Relaxed structures from a DFT study of CCHCHC adsorbed on Rh(100)

They can include metastable forms and reference structures, such as a clean host or a free molecule. Learned potentials proposed many of the starting structures, and made any amorphous part.

A slab (C4H2Rh80), relaxed in rev-vdW-DF2 with the first 48 atoms held:
86
Lattice="10.7803 0 0 0 10.7803 0 0 0 22.5" pbc="T T F"
Rh 0 0 6
Rh 2.695 0 6
Rh 5.39 0 6
Rh 8.085 0 6
Rh 0 2.695 6
Rh 2.695 2.695 6
Rh 5.39 2.695 6
Rh 8.085 2.695 6
Rh 0 5.39 6
Rh 2.695 5.39 6
Rh 5.39 5.39 6
Rh 8.085 5.39 6
Rh 0 8.085 6
Rh 2.695 8.085 6
Rh 5.39 8.085 6
Rh 8.085 8.085 6
Rh 1.347 1.347 7.906
Rh 4.043 1.347 7.906
Rh 6.738 1.347 7.906
Rh 9.433 1.347 7.906
Rh 1.347 4.043 7.906
Rh 4.043 4.043 7.906
Rh 6.738 4.043 7.906
Rh 9.433 4.043 7.906
Rh 1.347 6.738 7.906
Rh 4.043 6.738 7.906
Rh 6.738 6.738 7.906
Rh 9.433 6.738 7.906
Rh 1.347 9.433 7.906
Rh 4.043 9.433 7.906
Rh 6.738 9.433 7.906
Rh 9.433 9.433 7.906
Rh 0 0 9.811
Rh 2.695 0 9.811
Rh 5.39 0 9.811
Rh 8.085 0 9.811
Rh 0 2.695 9.811
Rh 2.695 2.695 9.811
Rh 5.39 2.695 9.811
Rh 8.085 2.695 9.811
Rh 0 5.39 9.811
Rh 2.695 5.39 9.811
Rh 5.39 5.39 9.811
Rh 8.085 5.39 9.811
Rh 0 8.085 9.811
Rh 2.695 8.085 9.811
Rh 5.39 8.085 9.811
Rh 8.085 8.085 9.811
Rh 1.342 1.345 11.738
Rh 4.04 1.349 11.731
Rh 9.435 1.343 11.74
Rh 6.738 1.35 11.724
Rh 1.356 4.032 11.711
Rh 4.04 4.042 11.738
Rh 9.43 4.034 11.692
Rh 6.735 4.051 11.741
Rh 1.356 6.748 11.711
Rh 4.04 6.738 11.738
Rh 6.736 6.729 11.741
Rh 9.43 6.746 11.692
Rh 1.342 9.435 11.738
Rh 4.04 9.431 11.731
Rh 6.738 9.43 11.724
Rh 9.435 9.437 11.74
Rh 8.073 0 13.547
Rh 2.666 5.39 13.542
Rh 0.007 0 13.56
Rh 2.693 0 13.553
Rh 5.394 0 13.55
Rh 0 2.719 13.641
Rh 2.69 2.693 13.552
Rh 5.393 2.687 13.553
Rh 8.104 2.684 13.609
Rh 5.348 5.39 13.553
Rh 10.755 5.39 13.602
Rh 0 8.06 13.642
Rh 2.69 8.088 13.552
Rh 5.393 8.093 13.553
Rh 8.104 8.095 13.609
Rh 7.979 5.39 13.752
C 9.498 4.017 14.568
C 9.497 6.763 14.568
C 8.846 4.672 15.678
C 8.845 6.107 15.678
H 8.287 4.118 16.439
H 8.285 6.66 16.439

A slab (C4H2Rh80), relaxed in rev-vdW-DF2 with the first 48 atoms held:
86
Lattice="10.7803 0 0 0 10.7803 0 0 0 22.5" pbc="T T F"
Rh 0 0 6
Rh 2.695 0 6
Rh 5.39 0 6
Rh 8.085 0 6
Rh 0 2.695 6
Rh 2.695 2.695 6
Rh 5.39 2.695 6
Rh 8.085 2.695 6
Rh 0 5.39 6
Rh 2.695 5.39 6
Rh 5.39 5.39 6
Rh 8.085 5.39 6
Rh 0 8.085 6
Rh 2.695 8.085 6
Rh 5.39 8.085 6
Rh 8.085 8.085 6
Rh 1.347 1.347 7.906
Rh 4.043 1.347 7.906
Rh 6.738 1.347 7.906
Rh 9.433 1.347 7.906
Rh 1.347 4.043 7.906
Rh 4.043 4.043 7.906
Rh 6.738 4.043 7.906
Rh 9.433 4.043 7.906
Rh 1.347 6.738 7.906
Rh 4.043 6.738 7.906
Rh 6.738 6.738 7.906
Rh 9.433 6.738 7.906
Rh 1.347 9.433 7.906
Rh 4.043 9.433 7.906
Rh 6.738 9.433 7.906
Rh 9.433 9.433 7.906
Rh 0 0 9.811
Rh 2.695 0 9.811
Rh 5.39 0 9.811
Rh 8.085 0 9.811
Rh 0 2.695 9.811
Rh 2.695 2.695 9.811
Rh 5.39 2.695 9.811
Rh 8.085 2.695 9.811
Rh 0 5.39 9.811
Rh 2.695 5.39 9.811
Rh 5.39 5.39 9.811
Rh 8.085 5.39 9.811
Rh 0 8.085 9.811
Rh 2.695 8.085 9.811
Rh 5.39 8.085 9.811
Rh 8.085 8.085 9.811
Rh 9.435 1.338 11.746
Rh 4.03 1.357 11.739
Rh 6.728 1.36 11.733
Rh 1.36 4.034 11.739
Rh 9.442 4.03 11.733
Rh 6.735 4.052 11.746
Rh 1.375 6.731 11.73
Rh 6.736 6.732 11.688
Rh 9.476 6.711 11.688
Rh 4.015 9.44 11.73
Rh 9.434 9.438 11.688
Rh 6.694 9.46 11.688
Rh 1.329 1.327 11.755
Rh 4.061 4.063 11.755
Rh 4.052 6.743 11.755
Rh 1.338 9.427 11.755
Rh 5.366 0.012 13.546
Rh 8.085 2.695 13.549
Rh 0.024 5.378 13.546
Rh 8.085 8.085 13.494
Rh 2.681 0.002 13.566
Rh 8.044 0.022 13.564
Rh 0.002 2.68 13.566
Rh 2.695 2.695 13.558
Rh 5.388 2.71 13.566
Rh 2.709 5.388 13.566
Rh 8.126 5.368 13.564
Rh 2.695 8.085 13.562
Rh 5.396 8.113 13.643
Rh 10.774 8.057 13.643
Rh 5.488 5.467 13.72
Rh 10.682 10.703 13.72
C 6.685 6.942 14.688
C 9.485 9.228 14.688
C 7.853 7.35 15.448
C 8.317 8.821 15.448
H 8.518 6.608 15.911
H 7.652 9.563 15.911
